| compound | symmetry | system | method | remark | result |
|---|---|---|---|---|---|
| bare monoclinic HfO2(001) | - | surface Hf atom (bonded to 5 O, and to N of the adsorbate; 0.6 Å below the adsorbate-free surface's top heavy atom; one of 2 alike) beside intact adsorbed Hf(NMe2)4, coverage 0.95 per nm² | PBEsol ΔSCF on r2SCAN+rVV10 geometries | its lab check passed, but had no case like this; the surface is metastable, as it has a lower form; partly dissociated, with a bond stretched by over 18%; includes a rearrangement of the slab; its calibration, in a metal, may not carry over; less sure for a transition metal in a compound | Hf 4f7/2 core ionization energy (relative to the vacuum level of the surface with no adsorbate, calibrated using one experimental peak) 21.46 eV |
| gaseous Ge(dmae)2 | - | name: bis(2-dimethylaminoethoxo)germanium | ωB97M-V//ωB97X-D3(BJ) | the ion is at best metastable | Ge 4p character of the added electron's orbital after structural rearrangement of the anion 86 %; O 2p character of the added electron's orbital after structural rearrangement of the anion 7 %; r<sub>rms</sub> of the excess-electron orbital (rearranged anion) 2.1 Å |
| Ti-doped InGaZnO<sub>4</sub> (R3m, 25% of Zn sites substituted, 3.1×10²¹ cm⁻³) | - | crystal with Ga and Zn in separate layers, periodic array of neutral dopants, at the undoped r2SCAN lattice, site symmetry m, no spin-orbit coupling | TASK on r2SCAN geometries | not checked against measurements; another form is close in energy, and other methods may prefer it; dopant states pin the Fermi level, so the carrier count is an estimate | change in CBM energy due to doping, with the host atom cores as reference -0.061 eV; Bloch character retained by the conduction band edge 97 %; atom-projected weight of Ti at the conduction band edge E<sub>C</sub> 1.1 %; E<sub>c</sub>(minority spin) − E<sub>c</sub>(majority spin) 0.081 eV |
| a-InGaO (In:Ga = 1:1) | - | O atom (of a hydroxyl; neighbours Ga at 1.87 Å (which has 4 O), In at 2.16 Å (5 O); H at 0.996 Å; 1.0 Å from the defect) at interstitial H (charge +1; as a hydroxyl; nearest metals Ga at 2.3 Å, Ga at 2.5 Å, In at 2.7 Å, In at 2.8 Å and Ga at 3.3 Å) | r2SCAN with half a core hole | such values missed their lab check; a learned potential made the glass; includes a lasting rearrangement of the glass | oxygen K-edge absorption threshold shift ΔE relative to the same atom in the absence of the defect 1.74 eV; shift in the center of gravity of the O K-edge absorption relative to the same atom without the defect 1.69 eV |
| monoclinic gallium oxide | - | iridium-for-gallium substitution, charge +1, spin 1/2, on the Ga site with 6 O at a mean 2.00 Å, about Cs symmetry, nucleus: O with 2 Ga at 1.86 to 1.98 Å and 1 Ir at 1.99 Å, 1.99 Å from the atom with the most spin, mean of 2 alike | r2SCAN on HSE06 geometries | - | oxygen-17 quadrupole coupling constant (QCC) 5.80 MHz; spin-up minus spin-down electron count in the atom's Voronoi cell 0.047 electrons |
| a-InGaO (In:Ga = 1:5) | - | O atom (bonded to 1 In and 2 Ga; 3.82 Å from the defect) at an O vacancy holding one H (charge -1; as H on metal; the missing O was bonded to 1 In and 2 Ga; nearest metals Ga at 1.3 Å, Ga at 1.8 Å, In at 2.4 Å, Ga at 3.1 Å and Ga at 3.6 Å) | r²SCAN | such values missed their lab check; a learned potential made the glass; the structure isn't a minimum in HSE06; it may ionize in a larger cell; metals trap two of the electrons, and in HSE06 such forms are almost never as stable as charge +1 | ¹⁷O C_Q 5.73 MHz; asymmetry η<sub>Q</sub> of the quadrupole coupling tensor 0.23 |
| cubic hafnium nitride (HfN) | Fm-3m | freestanding 0.45 nm (100) film, 2 atomic layers | r²SCAN | - | relaxed interlayer spacing d_1,2 (layers numbered from the top) 2.221 Å |
| zinc-blende ZnSe | F-43m | Al on Zn's site, in its lowest form at each charge | r²SCAN | not checked against measurements | relaxation volume for q = +1, E<sub>F</sub> at the VBM 4.1 Å³; relaxation volume (charge state +1, electron reservoir at the CBM) 14.6 Å³; formation energy shift per percent of tensile biaxial (001) strain, q = +1, at E<sub>F</sub> = E<sub>V</sub> -14 meV/%; rate of change of formation energy with axial tensile strain, stress applied along [110] only, charge +1, electron chemical potential at the valence band maximum -7 meV/% |
| 4H-SiC(11-20) that is otherwise covered with H | - | reaction H(g) + CH3* → CH4(g) (abstraction by a radical) at a surface Si atom, a neighbouring C bears H, 1.07 nm² cell | r2SCAN+rVV10 | - | transition-state interatomic distance of the H–C bond made in the reaction 1.51 Å; TS bond length of the Si–C bond that is cleaved 2.16 Å; lower bound on the magnitude of the imaginary frequency at the transition state 1234 1/cm |
| polar orthorhombic (Pca21) HfO2 with Mg on 6.25% of the cation sites and W on 6.25% of the cation sites | - | stress-free, one quasi-random Hf28Mg2W2O64 cell, lowest unconstrained path found for polarization reversal in 32 formula units | HSE06 on r2SCAN+rVV10 geometries | not checked against measurements | polarisation switching barrier 41.6 meV per formula unit |
| Ir(C<sub>2</sub>H<sub>4</sub>)<sub>2</sub>(acac) on Ir(111) with 7.4 O atoms nm⁻² preadsorbed | - | 1.61 nm² cell, acac: acetylacetonate | rev-vdW-DF2 | - | shortest Ir_ads–Ir_surf distance 2.78 Å; shortest C-Ir distance (adsorbate C, surface Ir) 2.19 Å; shortest O-Ir distance (adsorbate O, surface Ir) 2.06 Å; longest Ir-C bond length in the adsorbate 2.19 Å; d<sub>max</sub>(C-C) within the adsorbate 1.52 Å; Ir–O bond length in the adsorbate 2.16 Å |
| rhombohedral molybdenum disulfide | - | chromium-for-molybdenum substitution | HSE | less sure for a partly filled d or f shell; a charge may not be stable; this method missed its lab check | (−2/−1) double acceptor level below the conduction band 0.02 eV |
| gaseous SnCl2(CO) | - | name: carbonyldichlorotin | binary-encounter-Bethe (BEB) theory on G0W0 levels//ωB97X-D3(BJ) | not checked against measurements | total cross section for ionization by electron impact at 10 eV 0.0112 Å²; total cross section for ionization by electron impact at 12 eV 0.599 Å²; total cross section for ionization by electron impact at 15 eV 2.69 Å²; total cross section for ionization by electron impact at 20 eV 6.03 Å²; total cross section for ionization by electron impact at 30 eV 10.5 Å²; total cross section for ionization by electron impact at 50 eV 13.7 Å² |
| HfZrO4 | P-1 | Pt on Zr's site, an ordered alloy | HSE | - | minimum Pt–O interatomic distance in charge state +2 1.92 Å; Pt off-site displacement, q = +2 0.27 Å; minimum Pt–O interatomic distance in charge state +1 1.91 Å; Pt off-site displacement, q = +1 0.31 Å; minimum Pt–O interatomic distance in charge state 0 1.95 Å; Pt off-site displacement, q = 0 0.29 Å |
| hexagonal molybdenum monocarbide (MoC) | P-6m2 | (10-10) slab, WC-type structure, 17.7 Å slab, with a stepped cut in a cell of 5.64 × 5.82 Å, on one of the slab's two faces, for the C atom 1.46 Å below the outermost atom | r²SCAN | - | Bader charge -1.40 e; minimum C-Mo distance 2.163 Å |
| NbC | Fm-3m | in tension along [111], other stresses relaxed | GGA-PBEsol | - | Cauchy stress at 1% tensile strain 4.46 GPa; Cauchy stress at 2.5% tensile strain 11.1 GPa; Cauchy stress at 5% tensile strain 21.6 GPa; Cauchy stress at 7.5% tensile strain 31.5 GPa; Cauchy stress at 10% tensile strain 40.8 GPa |
| Si<sub>3</sub>Ge (P-4m2) with a substitutional Tl concentration of 3.8×10²⁰/cm³ (1.04% of Si lattice sites) | - | ordered alloy, periodic array of neutral dopants, site beside 2 Si and 2 Ge, at the undoped r2SCAN lattice, site symmetry mm2, no spin-orbit coupling | TASK on r2SCAN geometries | not checked against measurements; another form is close in energy, and other methods may prefer it | valence band maximum relative to the Fermi level in the undoped crystal with the same hole density and a uniform neutralising background 0.209 eV |
| clean α-Al<sub>2</sub>O<sub>3</sub>(1-102) | - | C atom (in C2H3O2; bonded to 2 O and C) of reacted acetic acid (split into C2H3O2 (on Al) and H (on O)), coverage 0.82 per nm² | r2SCAN ΔSCF on r2SCAN+rVV10 geometries | other products may be lower; less sure, as electrons probably drifted into a level that the hole pulls down | C 1s core ionization energy (relative to the vacuum level of the surface with no adsorbate, calibrated using one experimental peak) 294.56 eV |
| hexagonal AlCTi<sub>2</sub> | P6<sub>3</sub>/mmc | potassium-for-titanium substitution | r²SCAN | - | Bader charge on K 0.59 e; μ(K) 0 μ_B; Ω<sub>rel</sub> 16.2 Å³; minimum K-C distance 2.77 Å; minimum K-Al distance 2.93 Å; minimum K-Ti distance 3.23 Å |
| SiHCl<sub>3</sub>* dissociating to SiCl<sub>3</sub>* and H* on δ-Ni<sub>2</sub>Si(100) (b < a < c), Ni-terminated and precovered with 22.9 Ni/nm² | - | 1.05 nm² cell | optB88-vdW//rev-vdW-DF2 | the same calculation in rev-vdW-DF2 missed its lab check on clean surfaces' barriers; the saddle is mainly another motion than the bond's breaking; it binds differently on the clean surface | change in apparent activation energy relative to the clean surface, both measured from the gas phase 0.48 eV |
| a-GaZnO (Ga:Zn = 5:1) | - | O atom (bonded to 2 Ga and 1 Zn; 2.06 Å from the defect) at interstitial H (charge +1; as a hydroxyl; nearest metals Ga at 2.4 Å, Zn at 2.5 Å, Ga at 3.0 Å, Ga at 3.1 Å and Ga at 3.2 Å) | r²SCAN | not checked against measurements; a learned potential made the glass; without the cell's charged background, about 0.2 eV higher per unit of positive charge; with the core hole its sign may differ | initial-state ΔBE(O 1s) vs. the O mean in the defect-free film 0.09 eV; initial-state chemical shift of the O 1s XPS binding energy from the same atom's defect-free value 0.32 eV |
| a-GaZnO (Ga:Zn = 1:1) | - | O atom (bonded to 1 Ga and 3 Zn at 1.87 to 2.17 Å), defect-free, quenched sample 7 | r²SCAN | such values missed their lab check; a learned potential made the glass | ¹⁷O C_Q -2.74 MHz; asymmetry η<sub>Q</sub> of the quadrupole coupling tensor 0.70 |
| a-InGaZnO<sub>4</sub> model prepared by cooling at 3 K/ps | - | In atom (bonded to 6 O; to 7 O without the defect; 3.11 Å from the defect) at an O vacancy (charge 0; the missing O was bonded to 2 In and 1 Ga; nearest metals In at 1.4 Å, In at 2.3 Å, Ga at 2.4 Å, In at 3.1 Å and Zn at 3.2 Å) | LAK on r2SCAN geometries | such values missed their lab check, which had only other elements; a learned potential made the glass; the sign means little, as η is near 1 | ¹¹⁵In quadrupolar coupling constant C_Q -161 MHz |
| one Re adatom on free-standing monolayer 1H-MoS<sub>2</sub> with three vacant S columns around one ring | - | - | rev-vdW-DF2 on r2SCAN+rVV10 geometries | not checked against measurements; a trap on the path costs more to leave; leaving the opening costs more | penetration barrier through the sheet from the landing site 0.92 eV |
| NH<sub>3</sub>-promoted hydrolytic cleavage of the Si–N bond of Si(OSiH<sub>3</sub>)<sub>2</sub>(NH<sub>2</sub>)-NHSiH<sub>3</sub> (a cluster representing silicon oxynitride) in water | - | 3 further explicit waters, etchant at 1 mol/L, associative path | ωB97M-V/SMD//B3LYP-D4 | this method missed its lab check; probably overstates the barrier, as another protonated group would leave first; ωB97M-V's Si-N barriers are far below those from measured etch rates | gas-phase electronic component of the free-energy barrier at 25 °C 96.1 kJ mol⁻¹; continuum solvation contribution to the Gibbs energy of activation at 25 °C -26.3 kJ mol⁻¹; ZPE part of the Gibbs barrier (25 °C) -14.8 kJ mol⁻¹; thermal contribution to the activation enthalpy (excluding zero-point energy) at 25 °C 1.2 kJ mol⁻¹; entropic component of the activation free energy (−TΔS, 25 °C) -5.3 kJ mol⁻¹ |
| post-reactive complex in the gas-phase reaction of ReF<sub>6</sub> with N<sub>2</sub>H<sub>4</sub> to give Re(NH<sub>2</sub>NH)F<sub>5</sub> and HF | - | doublet | PBE0-D3(BJ)//ωB97X-D3(BJ) | not checked against measurements; spin-contaminated; strong spin-orbit coupling is left out | H<sub>rel</sub> (298 K, separated reactants as zero) -131.5 kJ mol⁻¹ |
| wurtzite Al0.75Sc0.25N with Zr on 6.25% of the cation sites and compensating vacancies on 2.08% of the cation sites | - | (0001) film at -1% biaxial strain, one quasi-random Al32Sc12Zr3N48 cell, uniform polarization reversal through the layered hexagonal structure | HSE06 on r2SCAN+rVV10 geometries | - | computed electronic band gap (at the transition state) 2.69 eV |
| gaseous InH2(AsH3) | - | name: (arsine)dihydridoindium | binary-encounter-Bethe (BEB) theory on G0W0 levels//ωB97X-D3(BJ) | not checked against measurements | total cross section for ionization by electron impact at 50 eV 11.1 Å²; total cross section for ionization by electron impact at 70 eV 11.2 Å²; total cross section for ionization by electron impact at 100 eV 10.5 Å²; total cross section for ionization by electron impact at 200 eV 8.05 Å²; total cross section for ionization by electron impact at 500 eV 4.70 Å²; total cross section for ionization by electron impact at 1000 eV 2.86 Å² |
| 2H-aluminum nitride | - | pair made of a beryllium-for-aluminum substitution and a lithium-for-aluminum substitution, in its lowest form at each charge | HSE | not checked against measurements | lowest eigenvalue of the elastic dipole tensor in charge state -1, with the Fermi level at the VBM (positive for lattice expansion) -8.1 eV; middle principal elastic dipole moment at charge -1, Fermi level at VBM (sign convention: positive expands the crystal) 3.6 eV; largest principal value of the elastic dipole tensor in charge state -1 with the Fermi level at the VBM (positive for lattice expansion) 5.7 eV |
| cubic cobalt aluminide (CoAl) | Pm-3m | phosphorus interstitial, under 1 bar of P2, if no compound forms | r²SCAN | not checked against measurements; run without spin, though r2SCAN would give the crystal moments; the small cell strains the interstitial, raising its energy | log₁₀ solubility of P (P/host atomic ratio) at 100 °C -77.4; log₁₀ solubility of P (P/host atomic ratio) at 400 °C -44.7; log₁₀ solubility of P (P/host atomic ratio) at 800 °C -29.5 |
| gas-phase abstraction by OH from Co(tmeda)Cl<sub>2</sub>, giving Co(CH<sub>3</sub>N(CH<sub>2</sub>)CH<sub>2</sub>CH<sub>2</sub>N(CH<sub>3</sub>)CH<sub>3</sub>)Cl<sub>2</sub> and H<sub>2</sub>O | - | tmeda: tetramethylethylenediamine | transition-state theory with Eckart tunneling on ωB97M-V//ωB97X-D3(BJ) | not checked against measurements; spin-contaminated; a far lower saddle may exist; overstated, as the saddle lies below the reactants | log10 of the high-pressure-limit rate constant (cm³ molecule⁻¹ s⁻¹) at 100 °C -10.4; log10 of the high-pressure-limit rate constant (cm³ molecule⁻¹ s⁻¹) at 200 °C -11.1; log10 of the high-pressure-limit rate constant (cm³ molecule⁻¹ s⁻¹) at 300 °C -11.5; log10 of the high-pressure-limit rate constant (cm³ molecule⁻¹ s⁻¹) at 400 °C -11.8 |
| α-cristobalite SiO2(101) with 4.9 single silanols per nm² | - | C atom (in C6H20N4Ta; bonded to 3 H and N; one of 6 alike) of the adsorbed product of the step O-Ta(NMe2)4* + NH3 → O-Ta(NH2)(NMe2)3* + HNMe2 (earlier: Ta(NMe2)5 binds at O-H and loses NMe2 as HNMe2), coverage 0.61 per nm² | PBEsol ΔSCF on r2SCAN+rVV10 geometries | its lab check passed, but had no case like this; the product may have lower forms | C 1s core ionization energy (relative to the vacuum level of the surface with no adsorbate, calibrated using one experimental peak) 291.37 eV |